Relaxed structures from a DFT study of the reaction Al-O-H* + SiMe3(NMe2) → Al-O-SiMe3* + HNMe2 (next cycle's ligand exchange; following O-H* + AlMe3 → O-AlMe2* + CH4 and then O-AlMe2* + H2O → O-AlMe(OH)* + CH4 and then O-AlMe(OH)* + H2O → O-Al(OH)2* + CH4; the grafted Al is bonded to one O and one OH of the surface) on α-cristobalite SiO2(101) with 4.9 single silanols per nm²

They can include metastable forms, forms that only their symmetry keeps from distorting, and reference structures, such as a clean host or a free molecule. Many lattices were held, and may come from another functional. Learned potentials proposed many of the starting structures, and made any amorphous part.

A slab (1 Al, 3 C, 25 H, 66 O and 33 Si atoms), relaxed in r2SCAN+rVV10 with the first 40 atoms held:
128
Lattice="12.8567 0 0 -2.0524 12.6918 0 0 0 27.5" pbc="T T F"
H 7.08 2.814 6
H 3.353 5.987 6
H -0.375 9.16 6
H 8.755 12.333 6
H 1.73 0.184 6.474
H 10.859 3.357 6.474
H 7.132 6.53 6.474
H 3.405 9.703 6.474
O 5.86 1.102 7.332
O 2.133 4.275 7.332
O 11.262 7.448 7.332
O 7.535 10.621 7.332
Si 6.589 2.542 7.355
Si 2.862 5.715 7.355
Si -0.866 8.888 7.355
Si 8.264 12.061 7.355
Si 2.254 0.294 7.843
O 9.266 0.518 7.774
Si 11.383 3.467 7.843
O 5.539 3.691 7.774
Si 7.656 6.64 7.843
O 1.812 6.864 7.774
Si 3.929 9.813 7.843
O 10.942 10.037 7.774
O 0 2.816 7.898
O 9.129 5.989 7.898
O 5.402 9.162 7.898
O 1.675 12.335 7.898
Si 5.232 0.017 8.345
O 2.383 1.84 8.29
Si 1.505 3.19 8.345
O 11.512 5.013 8.29
Si 10.634 6.363 8.345
O 7.785 8.186 8.29
Si 6.907 9.536 8.345
O 4.058 11.358 8.29
O 7.806 2.577 8.414
O 4.078 5.75 8.414
O 0.351 8.923 8.414
O 9.48 12.096 8.414
Si 1.644 8.062 8.846
Si 9.107 1.72 8.855
O 10.409 2.674 8.867
Si 5.377 4.897 8.863
O 6.684 5.846 8.864
O 2.954 9.013 8.869
Si 10.782 11.238 8.852
O -0.775 12.196 8.864
O 5.248 0.673 9.819
O 1.542 3.823 9.828
O 10.646 7 9.826
O 6.958 10.148 9.836
O 1.39 7.449 10.317
O 10.597 10.656 10.345
O 8.921 1.154 10.364
O 5.179 4.392 10.389
Si 4.555 0.401 11.248
O 0.069 2.161 11.225
O 9.217 5.317 11.25
O 1.743 11.669 11.187
Si 0.869 3.57 11.268
Si 9.988 6.745 11.273
O 5.515 8.454 11.25
Si 6.309 9.864 11.279
O 3.565 1.61 11.628
O -0.149 4.78 11.595
O 8.964 7.944 11.624
O 5.266 11.073 11.58
Si 1.894 7.663 11.835
Si 9.404 1.355 11.899
Si 5.63 4.572 11.939
Si 11.091 10.866 11.876
O 3.363 7.014 12.01
O -0.299 10.244 12.11
O 10.876 0.763 12.156
O 7.111 3.971 12.155
O 2.064 9.226 12.175
O -1.65 12.436 12.24
O 9.456 2.908 12.323
Si 1.256 10.623 12.349
O 5.757 0.404 12.352
Si 12.435 1.121 12.376
O 2.009 3.569 12.414
Si 8.661 4.314 12.405
O 5.711 6.117 12.431
O 11.155 6.761 12.39
Si 4.857 7.491 12.381
O 7.439 9.899 12.43
Si 5.03 12.247 12.643
Si -0.389 5.893 12.749
O 8.362 0.505 12.826
Si 3.335 2.719 12.798
O 0.877 6.9 12.837
Si 8.794 9.066 12.791
O 10.027 10.109 12.823
O 4.603 3.727 12.858
O -0.175 1.802 13.836
O 4.933 8.378 13.75
O 1.61 11.267 13.758
O 8.869 5.024 13.856
O 4.619 11.465 14.079
H 0.728 1.729 14.182
O 3.004 2.03 14.219
H 9.778 5.059 14.188
O -0.729 5.163 14.164
O 8.676 8.381 14.248
H 5.033 10.59 14.22
H -0.379 4.275 14.301
H 8.44 7.448 14.287
H 4.243 8.371 14.428
H 3.62 1.393 14.65
H 6.443 2.733 14.684
Al 2.88 11.456 14.903
H 7.71 1.607 15.19
O 4.787 0.341 15.567
C 6.912 2.262 15.554
O 3.294 10.017 15.761
H 7.384 3.057 16.14
H 2.758 9.639 16.457
Si 5.656 1.329 16.569
H 3.971 3.143 16.614
C 4.465 2.519 17.366
H 5.098 12.217 17.387
C 6.512 0.282 17.854
H 3.686 1.991 17.923
H 4.983 3.183 18.065
H 7.148 0.892 18.504
H 3.738 12.451 18.49

A slab (1 Al, 3 C, 25 H, 66 O and 33 Si atoms), relaxed in r2SCAN+rVV10 with the first 40 atoms held:
128
Lattice="12.8567 0 0 -2.0524 12.6918 0 0 0 27.5" pbc="T T F"
H 7.08 2.814 6
H 3.353 5.987 6
H -0.375 9.16 6
H 8.755 12.333 6
H 1.73 0.184 6.474
H 10.859 3.357 6.474
H 7.132 6.53 6.474
H 3.405 9.703 6.474
O 5.86 1.102 7.332
O 2.133 4.275 7.332
O 11.262 7.448 7.332
O 7.535 10.621 7.332
Si 6.589 2.542 7.355
Si 2.862 5.715 7.355
Si -0.866 8.888 7.355
Si 8.264 12.061 7.355
Si 2.254 0.294 7.843
O 9.266 0.518 7.774
Si 11.383 3.467 7.843
O 5.539 3.691 7.774
Si 7.656 6.64 7.843
O 1.812 6.864 7.774
Si 3.929 9.813 7.843
O 10.942 10.037 7.774
O 0 2.816 7.898
O 9.129 5.989 7.898
O 5.402 9.162 7.898
O 1.675 12.335 7.898
Si 5.232 0.017 8.345
O 2.383 1.84 8.29
Si 1.505 3.19 8.345
O 11.512 5.013 8.29
Si 10.634 6.363 8.345
O 7.785 8.186 8.29
Si 6.907 9.536 8.345
O 4.058 11.358 8.29
O 7.806 2.577 8.414
O 4.078 5.75 8.414
O 0.351 8.923 8.414
O 9.48 12.096 8.414
Si 1.645 8.062 8.847
Si 9.107 1.72 8.854
O 10.409 2.674 8.867
Si 5.377 4.896 8.862
O 6.684 5.846 8.865
O 2.954 9.013 8.869
Si 10.783 11.238 8.853
O -0.774 12.197 8.864
O 5.246 0.671 9.82
O 1.543 3.828 9.825
O 10.645 6.999 9.827
O 6.954 10.15 9.836
O 1.391 7.45 10.318
O 10.602 10.659 10.348
O 8.921 1.152 10.362
O 5.178 4.385 10.385
O 0.07 2.162 11.218
O 5.512 8.457 11.249
O 1.747 11.669 11.198
Si 4.555 0.403 11.25
Si 0.867 3.573 11.263
O 9.21 5.322 11.252
Si 9.986 6.748 11.275
Si 6.307 9.866 11.28
O 3.564 1.611 11.628
O -0.153 4.78 11.59
O 8.968 7.951 11.625
O 5.264 11.075 11.587
Si 1.893 7.661 11.838
Si 9.406 1.357 11.897
Si 5.631 4.565 11.933
Si 11.094 10.872 11.879
O 3.363 7.012 12.012
O -0.297 10.25 12.121
O 10.878 0.764 12.155
O 7.11 3.961 12.151
O 2.062 9.223 12.183
O -1.647 12.442 12.243
O 9.46 2.911 12.315
O 5.758 0.411 12.354
Si 12.436 1.127 12.373
O 2.008 3.574 12.408
Si 8.659 4.313 12.402
O 5.715 6.112 12.418
O 11.153 6.76 12.393
Si 4.86 7.485 12.375
O 7.437 9.9 12.431
Si 1.26 10.622 12.36
Si 5.03 12.253 12.647
Si -0.391 5.889 12.749
O 8.363 0.509 12.825
Si 3.331 2.722 12.795
O 0.876 6.896 12.837
Si 8.796 9.074 12.791
O 10.027 10.118 12.825
O 4.601 3.727 12.857
O -0.175 1.817 13.829
O 4.945 8.361 13.75
O 1.616 11.261 13.771
O 8.86 5.015 13.858
O 4.618 11.481 14.089
H 0.729 1.747 14.176
O 2.992 2.036 14.216
H 9.769 5.062 14.188
O -0.727 5.151 14.16
O 8.685 8.391 14.25
H 5.036 10.612 14.244
H -0.398 4.251 14.279
H 8.41 7.469 14.295
H 4.271 8.318 14.44
H 3.612 1.407 14.654
H 6.432 2.778 14.682
Al 2.881 11.481 14.917
H 7.685 1.622 15.156
C 6.907 2.289 15.54
O 4.782 0.375 15.561
O 3.303 10.07 15.813
H 7.406 3.069 16.124
H 2.744 9.678 16.482
Si 5.644 1.372 16.562
H 3.959 3.186 16.573
C 4.45 2.573 17.335
H 5.087 12.276 17.431
C 6.486 0.344 17.872
H 3.668 2.05 17.894
H 4.962 3.247 18.028
H 7.104 0.971 18.524
H 3.705 12.519 18.504

A slab (1 Al, 3 C, 25 H, 66 O and 33 Si atoms), relaxed in r2SCAN+rVV10 with the first 40 atoms held:
128
Lattice="12.8567 0 0 -2.0524 12.6918 0 0 0 27.5" pbc="T T F"
H 7.08 2.814 6
H 3.353 5.987 6
H -0.375 9.16 6
H 8.755 12.333 6
H 1.73 0.184 6.474
H 10.859 3.357 6.474
H 7.132 6.53 6.474
H 3.405 9.703 6.474
O 5.86 1.102 7.332
O 2.133 4.275 7.332
O 11.262 7.448 7.332
O 7.535 10.621 7.332
Si 6.589 2.542 7.355
Si 2.862 5.715 7.355
Si -0.866 8.888 7.355
Si 8.264 12.061 7.355
Si 2.254 0.294 7.843
O 9.266 0.518 7.774
Si 11.383 3.467 7.843
O 5.539 3.691 7.774
Si 7.656 6.64 7.843
O 1.812 6.864 7.774
Si 3.929 9.813 7.843
O 10.942 10.037 7.774
O 0 2.816 7.898
O 9.129 5.989 7.898
O 5.402 9.162 7.898
O 1.675 12.335 7.898
Si 5.232 0.017 8.345
O 2.383 1.84 8.29
Si 1.505 3.19 8.345
O 11.512 5.013 8.29
Si 10.634 6.363 8.345
O 7.785 8.186 8.29
Si 6.907 9.536 8.345
O 4.058 11.358 8.29
O 7.806 2.577 8.414
O 4.078 5.75 8.414
O 0.351 8.923 8.414
O 9.48 12.096 8.414
Si 1.645 8.063 8.845
Si 9.108 1.72 8.856
O 10.408 2.675 8.867
Si 5.377 4.894 8.857
O 6.68 5.849 8.865
O 2.954 9.014 8.869
Si 10.785 11.237 8.856
O -0.775 12.199 8.863
O 5.229 0.67 9.821
O 1.533 3.845 9.815
O 10.651 7.007 9.823
O 6.941 10.16 9.836
O 1.395 7.448 10.313
O 8.931 1.152 10.367
O 5.181 4.343 10.364
O 10.629 10.654 10.354
O 0.083 2.167 11.215
O 9.201 5.342 11.239
Si 4.551 0.425 11.264
Si 0.859 3.59 11.252
Si 9.988 6.761 11.269
O 5.489 8.501 11.264
Si 6.307 9.896 11.291
O 1.757 11.682 11.251
O 3.555 1.629 11.643
O -0.181 4.781 11.579
O 8.973 7.967 11.617
O 5.278 11.107 11.628
Si 1.909 7.652 11.829
Si 9.424 1.374 11.898
Si 5.646 4.535 11.906
Si -1.741 10.875 11.889
O 3.38 6.996 11.986
O 7.125 3.929 12.13
O 10.891 0.774 12.165
O 2.076 9.213 12.181
O -0.278 10.261 12.166
O -1.636 12.448 12.238
O 9.497 2.934 12.292
O 5.755 6.095 12.333
Si 4.885 7.454 12.341
O 5.767 0.453 12.351
Si 12.453 1.135 12.375
O 2.012 3.627 12.38
Si 8.666 4.318 12.382
O 11.151 6.77 12.392
O 7.449 9.918 12.43
Si 1.287 10.615 12.4
Si -0.393 5.893 12.74
Si 5.034 12.302 12.669
O 8.37 0.557 12.844
Si 3.316 2.76 12.796
O 0.885 6.883 12.82
Si 8.804 9.083 12.789
O 10.038 10.123 12.828
O 4.607 3.743 12.853
O -0.144 1.826 13.828
O 8.858 5.017 13.842
O 4.992 8.247 13.766
O 1.673 11.207 13.825
O 4.606 11.572 14.132
H 0.771 1.787 14.153
O 2.937 2.114 14.219
H 9.765 5.051 14.178
O -0.729 5.164 14.157
O 8.669 8.391 14.242
H -0.379 4.274 14.289
H 8.476 7.447 14.268
H 5.07 10.749 14.36
H 4.614 7.822 14.544
H 3.597 1.542 14.704
H 2.503 8.04 14.788
Al 2.868 11.609 14.99
O 4.69 0.577 15.421
C 2.422 7.772 15.846
H 2.813 6.756 15.975
H 1.349 7.726 16.058
H 5.1 0.952 16.201
O 3.223 10.495 16.212
H 5.672 8.582 16.29
Si 3.275 9.039 16.939
C 5.068 8.569 17.204
H 5.159 7.571 17.644
H 5.542 9.272 17.897
H 1.365 9.385 18.472
C 2.419 9.116 18.59
H 2.458 8.15 19.102
H 2.884 9.86 19.243

A slab (1 Al, 3 C, 25 H, 66 O and 33 Si atoms), relaxed in r2SCAN+rVV10 with the first 40 atoms held:
128
Lattice="12.8567 0 0 -2.0524 12.6918 0 0 0 27.5" pbc="T T F"
H 7.08 2.814 6
H 3.353 5.987 6
H -0.375 9.16 6
H 8.755 12.333 6
H 1.73 0.184 6.474
H 10.859 3.357 6.474
H 7.132 6.53 6.474
H 3.405 9.703 6.474
O 5.86 1.102 7.332
O 2.133 4.275 7.332
O 11.262 7.448 7.332
O 7.535 10.621 7.332
Si 6.589 2.542 7.355
Si 2.862 5.715 7.355
Si -0.866 8.888 7.355
Si 8.264 12.061 7.355
Si 2.254 0.294 7.843
O 9.266 0.518 7.774
Si 11.383 3.467 7.843
O 5.539 3.691 7.774
Si 7.656 6.64 7.843
O 1.812 6.864 7.774
Si 3.929 9.813 7.843
O 10.942 10.037 7.774
O 0 2.816 7.898
O 9.129 5.989 7.898
O 5.402 9.162 7.898
O 1.675 12.335 7.898
Si 5.232 0.017 8.345
O 2.383 1.84 8.29
Si 1.505 3.19 8.345
O 11.512 5.013 8.29
Si 10.634 6.363 8.345
O 7.785 8.186 8.29
Si 6.907 9.536 8.345
O 4.058 11.358 8.29
O 7.806 2.577 8.414
O 4.078 5.75 8.414
O 0.351 8.923 8.414
O 9.48 12.096 8.414
Si 1.645 8.063 8.846
Si 9.106 1.719 8.857
O 10.408 2.674 8.868
Si 5.377 4.895 8.859
O 6.683 5.847 8.866
O 2.955 9.014 8.869
Si 10.783 11.238 8.852
O -0.775 12.197 8.864
O 5.241 0.682 9.816
O 1.535 3.828 9.825
O 10.65 7.001 9.827
O 6.958 10.158 9.834
O 1.396 7.454 10.318
O 10.602 10.651 10.344
O 8.924 1.148 10.366
O 5.179 4.367 10.375
Si 4.553 0.41 11.249
O 0.063 2.172 11.235
O 5.519 8.469 11.244
O 1.749 11.673 11.18
Si 0.867 3.58 11.269
O 9.228 5.321 11.257
Si 9.998 6.75 11.277
Si 6.319 9.875 11.281
O 3.56 1.61 11.647
O -0.147 4.792 11.601
O 8.973 7.948 11.627
O 5.276 11.077 11.603
Si 1.913 7.669 11.832
Si 9.409 1.35 11.903
Si 5.643 4.546 11.92
Si -1.754 10.868 11.872
O 3.381 7.011 11.997
O 7.124 3.943 12.13
O -0.288 10.243 12.108
O 10.879 0.752 12.166
O 2.081 9.231 12.178
O -1.639 12.44 12.225
O 5.759 0.411 12.347
O 9.476 2.906 12.312
Si 1.267 10.627 12.344
Si 12.439 1.12 12.379
O 2.015 3.588 12.404
Si 8.668 4.304 12.395
O 5.739 6.098 12.384
O 11.166 6.774 12.394
Si 4.886 7.47 12.351
O 7.451 9.902 12.429
Si 5.026 12.256 12.659
O 8.356 0.519 12.841
Si 3.333 2.733 12.808
Si -0.376 5.908 12.754
O 0.896 6.91 12.839
Si 8.809 9.073 12.792
O 10.042 10.114 12.825
O 4.613 3.727 12.854
O 4.979 8.326 13.741
O -0.163 1.785 13.844
O 1.616 11.277 13.751
O 8.849 4.997 13.859
O 4.592 11.474 14.097
H 0.749 1.732 14.174
O 2.986 2.077 14.235
H 9.755 5.058 14.193
O -0.71 5.191 14.177
H 4.979 10.587 14.226
H -0.336 4.316 14.332
H 8.4 7.478 14.296
O 8.697 8.394 14.252
H 4.479 8.01 14.505
H 3.634 1.489 14.706
Al 2.849 11.513 14.923
H 2.674 7.167 15.068
H 0.275 8.985 15.293
O 4.717 0.449 15.472
O 3.118 10.194 15.967
C 2.926 7.34 16.122
H 5.197 0.818 16.213
H 4.007 7.226 16.273
C 0.474 9.112 16.363
H 2.456 6.522 16.679
Si 2.299 9.001 16.73
H 0.058 10.08 16.661
H -0.085 8.335 16.894
C 2.611 9.141 18.562
H 3.68 9.08 18.787
H 2.246 10.099 18.945
H 2.105 8.348 19.122

A slab (1 Al, 3 C, 25 H, 66 O and 33 Si atoms), relaxed in r2SCAN+rVV10 with the first 40 atoms held:
128
Lattice="12.8567 0 0 -2.0524 12.6918 0 0 0 27.5" pbc="T T F"
H 7.08 2.814 6
H 3.353 5.987 6
H -0.375 9.16 6
H 8.755 12.333 6
H 1.73 0.184 6.474
H 10.859 3.357 6.474
H 7.132 6.53 6.474
H 3.405 9.703 6.474
O 5.86 1.102 7.332
O 2.133 4.275 7.332
O 11.262 7.448 7.332
O 7.535 10.621 7.332
Si 6.589 2.542 7.355
Si 2.862 5.715 7.355
Si -0.866 8.888 7.355
Si 8.264 12.061 7.355
Si 2.254 0.294 7.843
O 9.266 0.518 7.774
Si 11.383 3.467 7.843
O 5.539 3.691 7.774
Si 7.656 6.64 7.843
O 1.812 6.864 7.774
Si 3.929 9.813 7.843
O 10.942 10.037 7.774
O 0 2.816 7.898
O 9.129 5.989 7.898
O 5.402 9.162 7.898
O 1.675 12.335 7.898
Si 5.232 0.017 8.345
O 2.383 1.84 8.29
Si 1.505 3.19 8.345
O 11.512 5.013 8.29
Si 10.634 6.363 8.345
O 7.785 8.186 8.29
Si 6.907 9.536 8.345
O 4.058 11.358 8.29
O 7.806 2.577 8.414
O 4.078 5.75 8.414
O 0.351 8.923 8.414
O 9.48 12.096 8.414
Si 9.107 1.72 8.855
O 10.408 2.675 8.867
Si 5.379 4.894 8.854
O 6.68 5.851 8.864
Si 1.65 8.064 8.852
O 2.953 9.02 8.865
Si 10.783 11.237 8.857
O -0.776 12.197 8.865
O 5.221 0.675 9.818
O 1.518 3.836 9.821
O 10.649 7.007 9.823
O 6.928 10.184 9.824
O 1.453 7.466 10.338
O 8.924 1.15 10.364
O 5.199 4.326 10.355
O 10.605 10.653 10.353
O 0.032 2.202 11.245
O 9.163 5.37 11.244
O 5.439 8.541 11.233
Si 4.517 0.462 11.254
Si 0.83 3.614 11.259
Si 9.963 6.781 11.26
Si 6.251 9.938 11.26
O 1.691 11.738 11.252
O 3.539 1.69 11.606
O -0.184 4.835 11.567
O 8.953 8 11.58
O 5.235 11.16 11.588
Si 9.397 1.383 11.899
Si 5.645 4.559 11.896
Si 1.915 7.717 11.872
Si 11.072 10.882 11.893
O 3.385 7.1 12.139
O 10.856 0.778 12.192
O 7.112 3.946 12.179
O 2.044 9.287 12.192
O -0.322 10.277 12.182
O -1.682 12.457 12.23
O 9.483 2.948 12.268
O 5.775 6.13 12.254
O 5.724 0.489 12.35
Si 12.417 1.148 12.393
O 1.974 3.646 12.398
Si 8.661 4.333 12.393
O 11.115 6.801 12.397
Si 4.925 7.496 12.375
O 7.396 9.97 12.4
Si 1.234 10.674 12.411
Si -0.409 5.942 12.731
Si 8.73 9.111 12.743
Si 4.99 12.33 12.659
O 8.327 0.585 12.843
Si 3.302 2.798 12.782
O 4.575 3.801 12.833
O 0.855 6.947 12.827
O 9.993 10.115 12.831
O 5.146 8.197 13.831
O 1.593 11.294 13.831
O -0.168 1.81 13.854
O 8.915 5.015 13.851
O -0.759 5.208 14.144
O 4.548 11.59 14.103
H 0.75 1.77 14.169
O 2.958 2.119 14.2
H 9.83 4.976 14.17
H 6.039 8.126 14.199
O 8.385 8.378 14.155
H -0.322 4.371 14.337
H 8.77 7.508 14.314
H 4.984 10.768 14.383
H 3.63 1.549 14.664
H 6.545 3.122 14.894
Al 2.82 11.68 14.976
O 4.791 0.644 15.445
H 5.067 3.762 15.616
C 5.986 3.21 15.832
H 7.895 0.62 16.061
O 3.217 10.527 16.17
H 2.754 9.701 16.295
H 6.588 3.815 16.517
Si 5.638 1.533 16.563
C 7.244 0.66 16.94
H 5.017 12.327 17.284
H 7.794 1.187 17.727
H 3.631 2.138 17.878
C 4.6 1.681 18.102
H 4.414 0.696 18.54
H 5.092 2.298 18.86
